Simulation summary

[r2SCAN] Y4PtZn2Al in R-3m, (11-20) surface, 5.0 Å film: DOS within ~0.2 eV of EF = 0.987 states/eV per atom